{"formula": "alpha-quartz SiO2", "case": "Hg_{Si}, in its lowest form at each charge", "xc": "HSEsol", "remark": "a doubtful state; depends on the cell's size; not checked against measurements", "pressure coefficient of ε(0/-1) − E_V [meV/GPa]": -123, "pressure coefficient of E_C − ε(0/-1) [meV/GPa]": 227}
{"formula": "baddeleyite-type HfO2", "case": "N_{O}, in its lowest form at each charge", "xc": "HSE06", "remark": "an unsure charge correction; not checked against measurements", "pressure coefficient of ε(+4/+2) − E_V [meV/GPa]": -17, "pressure coefficient of E_C − ε(+4/+2) [meV/GPa]": 18}
{"formula": "rhombohedral LaAlO3", "sg": "R-3c", "case": "N on O's site, in its lowest form at each charge", "xc": "r²SCAN", "remark": "rough, as the host's stress is far from linear; not checked against measurements", "pressure coefficient of ε(0/-1) − E_V [meV/GPa]": 3, "pressure coefficient of E_C − ε(0/-1) [meV/GPa]": -9}